Simulation summary

When Sc5PtAu4 (101) in P4/mmm, #123 (13.2 Å thin film) is calculated with DFT-HSE06, the work function is 3.53 eV.
We ran DFT-HSE06 on In2Ga3P4As in Cm and found that its calculated largest energy gap near the Fermi level is 1.635 eV and its calculated ε(lowest unoccupied) − ε(highest occupied) is 1.635 eV.